## SrPbTeO₆ in P312
HSE06 results
calculated max. energy gap near E_F: 3.357 eV
calculated energy gap between occupied and unoccupied states: 3.357 eV

## LuGaB₂O₆ in R3̄, substitutional N on the O site, dopant: N, 8.33%
HSE06 results
calculated max. energy gap near E_F: 3.115 eV
calculated energy gap between occupied and unoccupied states: 3.115 eV
total magnetic moment per cell: 1 μB
largest atomic spin magnetic moment: 0.505 μB

## InGa3P3As in R3m, Si substituting for As, 1 in 4
mBEEF results
remark: doubtful: the moment doesn't fit the electron count, so bands are partly filled on this k-mesh
calculated max. energy gap near E_F: 0.355 eV
calculated energy gap between occupied and unoccupied states: 0.000 eV

## calcium titanate-type magnesium aluminum oxide, substitutional Re on the Mg site, sublattice concentration 1/6
r2SCAN results
calculated max. energy gap near E_F: 3.258 eV
calculated energy gap between occupied and unoccupied states: 1.322 eV

## ScVCr₂O₆ in R3
r2SCAN+rVV10 results
remark: doubtful
calculated max. energy gap near E_F: 1.191 eV

## chalcopyrite copper aluminum telluride
DD-RSH-CAM results
calculated max. energy gap near E_F: 2.323 eV
calculated energy gap between occupied and unoccupied states: 2.323 eV
observed: band gap 2.06 eV

## InAl₃P₄ in R3m, neutral missing P atom (site 3 of 4), cell size N_atoms = 32
HISS results
calculated max. energy gap near E_F: 0.643 eV
calculated energy gap between occupied and unoccupied states: 0.000 eV

## W₂S₃Se in Pc
optB86b-vdW results
calculated max. energy gap near E_F: 1.005 eV
calculated energy gap between occupied and unoccupied states: 1.005 eV

## PbC₂N₂S₂ in C2/c, neutral missing N atom, cell size N_atoms = 28
DD-RSH-CAM results
calculated max. energy gap near E_F: 2.075 eV
calculated energy gap between occupied and unoccupied states: 2.075 eV
total magnetic moment per cell: 1 μB
largest atomic spin magnetic moment: 0.177 μB

## Ag₄CdGe₂S₇ in Cc, substitutional Pd on the Ag site (site 4 of 4), sublattice concentration 1/8
HSE06 results
calculated max. energy gap near E_F: 1.537 eV
calculated energy gap between occupied and unoccupied states: 1.537 eV
total magnetic moment per cell: 1 μB
largest atomic spin magnetic moment: 0.565 μB

## CsCaMnCl₆ in C2, neutral Cu interstitial, cell size N_atoms = 27
HSE06 results
calculated max. energy gap near E_F: 2.115 eV
calculated energy gap between occupied and unoccupied states: 0.777 eV
total magnetic moment per cell: 15 μB
largest atomic spin magnetic moment: 4.512 μB

## GaAl₅As₅Sb in P3m1, substitutional Te on the Sb site, sublattice concentration 1/4
HSE06 results
calculated max. energy gap near E_F: 1.252 eV
calculated energy gap between occupied and unoccupied states: 0.000 eV